{"compound": "AlB2-type VB2", "space_group": "P6/mmm", "system": "-3% biaxial strain in the (0001) plane, other dimensions held", "method": "DFT-LDA", "mean density of states in a window of roughly ±0.2 eV centred on EF [states/eV per atom]": 0.407, "average electron speed at the Fermi level [10⁵ m/s]": 4.992}
{"compound": "body-centered cubic Sr", "method": "GGA-PBEsol", "mean density of states in a window of roughly ±0.2 eV centred on EF [states/eV per atom]": 1.129, "average electron speed at the Fermi level [10⁵ m/s]": 2.858, "direction-averaged ωp [eV]": 2.529, "direction-averaged ρλ [10⁻¹⁶ Ω m²]": 31.44}
{"compound": "HgY", "space_group": "Pm-3m", "system": "on the lattice of MgY", "method": "GGA-PBE", "mean density of states in a window of roughly ±0.2 eV centred on EF [states/eV per atom]": 1.054, "average electron speed at the Fermi level [10⁵ m/s]": 3.617, "G_Hill [GPa]": 23.85, "VRH-averaged elastic modulus E [GPa]": 61.65, "elastic constant C11 [GPa]": 73.76, "elastic constant C12 [GPa]": 37.51}
{"compound": "hexagonal Mn3Ir", "space_group": "P63/mmc", "system": "-2.25% uniaxial strain along [1-100]", "method": "r²SCAN+rVV10", "mean density of states in a window of roughly ±0.2 eV centred on EF [states/eV per atom]": 1.018, "strain energy [meV/atom]": 7.962, "axial stress under uniaxial loading (tensile positive) [GPa]": -10.26}
{"compound": "monoclinic Ti2W3Cu", "space_group": "C2", "system": "at 12 GPa", "method": "r²SCAN", "mean density of states in a window of roughly ±0.2 eV centred on EF [states/eV per atom]": 0.928}
{"compound": "hexagonal Ni2In", "method": "vdW-DF-cx", "remark": "doubtful: the average over energy may be far from the value at the Fermi level itself, and can even change the other way", "mean density of states in a window of roughly ±0.2 eV centred on EF [states/eV per atom]": 0.696}
{"compound": "Sb", "space_group": "Pm-3m", "system": "at 0.5 GPa", "method": "GGA-PBEsol", "mean density of states in a window of roughly ±0.2 eV centred on EF [states/eV per atom]": 0.465, "average electron speed at the Fermi level [10⁵ m/s]": 16.29}
{"compound": "orthorhombic PdNiSi2", "space_group": "Pmc21", "method": "GGA-PBEsol", "mean density of states in a window of roughly ±0.2 eV centred on EF [states/eV per atom]": 0.259}